Ca2NiPt3 [R-3m] was studied in r2SCAN+SOC, where its DOS near E_F (about ±0.2 eV) equals 0.729 states/eV per atom.